Calculated properties

CaRh₃Ge₂ (Imma, orthorhombic), neutral Ca vacancy, Ca-rich by DFT (r2SCAN) -> defect formation energy 4.06 eV
LiIn₅Se₈ (F4̄3m, cubic), neutral Li vacancy, Li-rich by r²SCAN+rVV10 -> defect formation energy 3.40 eV
In2Si2O5 (Fm-3m), neutral In vacancy, In-rich by DFT (r2SCAN) -> defect formation energy 1.06 eV
CaGaN (P4/nmm, tetragonal), neutral Ga vacancy, Ga-rich by DFT (r2SCAN) -> defect formation energy 2.68 eV